Simulation summary

compound & system & functional & remark & result \\
\hline
gas-phase reaction of Ta((CH$_{3}$)$_{3}$CN)(N(CH$_{3}$)$_{2}$)3 with N$_{2}$H$_{4}$ to form the addition product Ta((CH$_{3}$)$_{3}$CNH)(N(CH$_{3}$)$_{2}$)3(NH$_{2}$NH) & - & ωB97M-V//ωB97X-D3(BJ) & not checked against measurements & enthalpy of reaction at 298 K -67.0 kJ/mol; molar Gibbs energy change on reaction at 100 °C and a pressure of 1 bar 6.4 kJ/mol; molar Gibbs energy change on reaction at 200 °C and a pressure of 1 bar 25.1 kJ/mol; molar Gibbs energy change on reaction at 300 °C and a pressure of 1 bar 43.4 kJ/mol; molar Gibbs energy change on reaction at 400 °C and a pressure of 1 bar 61.3 kJ/mol \\
gas-phase reaction MoOF4 + Si(OH)2(OSiH3)2 → Mo(OSi(OH)(OSiH3)2)(OH)F4 & second reactant: a molecular model of a geminal silanol; surface modeled: silica & PBE0-D3(BJ)//ωB97X-D3(BJ) & not checked against measurements & enthalpy of reaction at 298 K 7.6 kJ/mol \\
the gas-phase reaction CH3CH2CH3 → C2H5 + CH3 & - & RPBE//PBE0-D3(BJ) & - & reaction enthalpy at 298 K 332.7 kJ/mol \\
gas-phase reaction AlH2(N(CH3)2) → AlH2 + N(CH3)2 & - & RPBE//PBE0-D3(BJ) & not checked against measurements & reaction enthalpy at 298 K 343.3 kJ/mol \\
gas-phase reaction BHBr2 → BBr2 + H & - & optB88-vdW//PBE0-D3(BJ) & not checked against measurements & reaction enthalpy at 298 K 421.4 kJ/mol \\
gas-phase reaction Al(hfac)I2 → Al(hfac)I + I & hfac: hexafluoroacetylacetonate & CCSD(T)//PBE0-D3(BJ) & not checked against measurements & reaction enthalpy at 298 K 274.5 kJ/mol \\
gas-phase reaction Co(dmap)2 + H2O → Co(OH)(dmap) + Hdmap & dmap: 1-dimethylamino-2-propoxo & ωB97M(2)//PBE0-D3(BJ) & not checked against measurements & reaction enthalpy at 298 K 141.2 kJ/mol \\
the gas-phase reaction MoO(NMe2)4 → Mo(O)H(NMe2)3 + MeN=CH2 & - & ωB97M(2)//PBE0-D3(BJ) & not checked against measurements & reaction enthalpy at 298 K 116.1 kJ/mol \\
the gas-phase ligand exchange SiH(CH3)3 + AlCl3 → SiHCl(CH3)2 + Al(CH3)Cl2 & - & PBE0-D3(BJ)//ωB97X-D3(BJ) & not checked against measurements & enthalpy of reaction at 298 K 29.4 kJ/mol \\
gas-phase reaction Zn(NiPr2)2 → Zn(NHiPr)(NiPr2) + propene & - & PBE0-D3(BJ) & not checked against measurements & reaction enthalpy at 298 K 85.5 kJ/mol; ΔS(298 K, 1 bar) for the reaction 199 J/(mol K) \\
homogeneous gas reaction SiCl(CH$_{3}$)$_{3}$ + SiH$_{3}$ → Si(CH$_{3}$)$_{3}$ + SiH$_{3}$Cl (abstraction route) & - & CCSD(T)//ωB97X-D3(BJ) & - & enthalpy of reaction at 298 K 39.3 kJ/mol \\
gas-phase reaction Hf(MeCp)(OiPr)3 → Hf(MeCp)(OH)(OiPr)2 + propene & - & ωB97M(2)//PBE0-D3(BJ) & not checked against measurements & reaction enthalpy at 298 K 74.8 kJ/mol \\
gas-phase reaction Al(CH3CH(CH2)CH3)2(iPr-amd) → Al(CH3CH(CH3)NC(CH3)NCHCH3)(CH3CH(CH2)CH3)2 + CH3 & iPr-amd: N,N'-diisopropylacetamidinate & r²SCAN-D4//PBE0-D3(BJ) & not checked against measurements & reaction enthalpy at 298 K 281.2 kJ/mol \\
homogeneous gas reaction SiH$_{3}$CH$_{3}$ + OH → SiH$_{2}$CH$_{3}$ + H$_{2}$O (abstraction route) & - & PW6B95-D3(BJ)//ωB97X-D3(BJ) & - & enthalpy of reaction at 298 K -103.0 kJ/mol \\
vapor-phase conversion of WOF$_{4}$ and Al(CH$_{3}$)$_{3}$ into WO(CH$_{3}$)F$_{3}$ and Al(CH$_{3}$)$_{2}$F by exchange of ligands & - & PBE0-D3(BJ)//ωB97X-D3(BJ) & not checked against measurements & enthalpy of reaction at 298 K -63.0 kJ/mol \\
gas-phase reaction SiI3N(C(CH3)(NCH(CH3)2))(CH(CH3)2) → SiI3N(C(CH3)(NCH(CH3)2))(CHCH3) + CH3 & - & r²SCAN+rVV10//PBE0-D3(BJ) & not checked against measurements & reaction enthalpy at 298 K 283.8 kJ/mol \\
gas-phase oxidative addition IrCp + H2 → IrH2Cp & - & r²SCAN-D4//ωB97X-D3(BJ) & the same calculation in ωB97M-V missed its lab check on transition metals' reaction enthalpies; strong spin-orbit coupling is left out & enthalpy of reaction at 298 K -258.4 kJ/mol \\
gas-phase reaction AsEt3 + HF → AsEt2F + C2H6 & - & CCSD(T)//PBE0-D3(BJ) & - & reaction enthalpy at 298 K -39.9 kJ/mol \\
gas-phase reaction HfCpCl3 + Si(OOH)(OSiH3)3 → Hf(OOSi(OSiH3)3)CpCl2 + HCl & second reactant: a molecular model of a hydroperoxide; surface modeled: silica & r²SCAN-D4//ωB97X-D3(BJ) & not checked against measurements; the new group bends back onto the metal, which a surface may not allow & enthalpy of reaction at 298 K -18.6 kJ/mol \\
the gas-phase abstraction Ru(cymene)(tmm) + H → Ru(cyclo[C(C(CH3)2)CHCHC(CH3)CHCH])(tmm) + H2 & cymene: p-cymene, tmm: trimethylenemethane & r²SCAN-D4//ωB97X-D3(BJ) & the same calculation in ωB97M-V missed its lab check on transition metals' reaction enthalpies & enthalpy of reaction at 298 K -90.6 kJ/mol \\
the gas-phase oxidative addition PtCl2(CO) + CH3CH2I → Pt(C2H5)Cl2I(CO) & - & ωB97M-V//ωB97X-D3(BJ) & this method missed its lab check on transition metals' reaction enthalpies & enthalpy of reaction at 298 K -66.3 kJ/mol; molar Gibbs energy change on reaction at 100 °C and a pressure of 1 bar -0.7 kJ/mol; molar Gibbs energy change on reaction at 200 °C and a pressure of 1 bar 17.3 kJ/mol; molar Gibbs energy change on reaction at 300 °C and a pressure of 1 bar 35.0 kJ/mol; molar Gibbs energy change on reaction at 400 °C and a pressure of 1 bar 52.6 kJ/mol \\
SiH(CH$_{3}$)$_{3}$ + HCl → SiCl(CH$_{3}$)$_{3}$ + H$_{2}$ (gas-phase protonolysis) & - & r²SCAN-D4//ωB97X-D3(BJ) & - & enthalpy of reaction at 298 K -108.1 kJ/mol \\
the gas-phase reaction Si(CH3)2(N(CH3)2)2 + Si(O)(OSiH3)2 → Si(CH3)2(N(CH3)2)(OSi(OSiH3)2(N(CH3)2)) & second reactant: a molecular model of a silanone, which is an Si=O; surface modeled: silica & PW6B95-D3(BJ)//ωB97X-D3(BJ) & not checked against measurements & enthalpy of reaction at 298 K -339.4 kJ/mol \\
gas-phase reaction RhCl(PF3)2 + H2 → RhH(PF3)2 + HCl & - & PBE0-D3(BJ) & not checked against measurements & reaction enthalpy at 298 K 84.6 kJ/mol; ΔS(298 K, 1 bar) for the reaction 30 J/(mol K) \\
gas-phase reaction InEt2(hmds) → InHEt(hmds) + C2H4 & hmds: bis(trimethylsilyl)amido & PBE0-D3(BJ) & not checked against measurements & reaction enthalpy at 298 K 121.0 kJ/mol; ΔS(298 K, 1 bar) for the reaction 161 J/(mol K) \\
the gas-phase reaction Ni(tmeda)Cl2 → Ni(CH3N(CH2)CH2CH2N(CH3)CH3)Cl + HCl & tmeda: tetramethylethylenediamine & r²SCAN-D4//PBE0-D3(BJ) & not checked against measurements; a ground state's spin is unsure & reaction enthalpy at 298 K 230.5 kJ/mol \\
the gas-phase ligand exchange Ta((CH3)3CN)(N(CH3)2)3 + AlH3 → TaH((CH3)3CN)(N(CH3)2)2 + AlH2(N(CH3)2) & - & r²SCAN-D4//ωB97X-D3(BJ) & not checked against measurements & enthalpy of reaction at 298 K -9.3 kJ/mol \\
silyl-transfer reaction AlF$_{3}$ + SiH$_{2}$Cl$_{2}$ → Al(SiHCl$_{2}$)F$_{2}$ + HF in the gas phase & - & PBE0-D3(BJ)//ωB97X-D3(BJ) & not checked against measurements & enthalpy of reaction at 298 K 155.8 kJ/mol \\
the gas-phase reaction Ru(acac)2(CO)2 + H2 → RuH(acac)(CO)2 + Hacac & acac: acetylacetonato & r²SCAN-D4//PBE0-D3(BJ) & not checked against measurements & reaction enthalpy at 298 K 65.7 kJ/mol \\
the gas-phase reaction Ru(acac)3 + H2 → RuH(acac)2 + Hacac & acac: acetylacetonato & r²SCAN-D4//PBE0-D3(BJ) & not checked against measurements & reaction enthalpy at 298 K 109.4 kJ/mol \\
gas-phase abstraction Ni(tmeda)Cl2 + H → Ni(tmeda)Cl + HCl & tmeda: tetramethylethylenediamine & PBE0-D3(BJ)//ωB97X-D3(BJ) & the same calculation in ωB97M-V missed its lab check on transition metals' reaction enthalpies & enthalpy of reaction at 298 K -70.2 kJ/mol \\
gas-phase reaction Mo(OEt)6 → MoH(OEt)5 + MeCHO & - & PBE0-D3(BJ) & not checked against measurements & reaction enthalpy at 298 K 148.4 kJ/mol; ΔS(298 K, 1 bar) for the reaction 201 J/(mol K) \\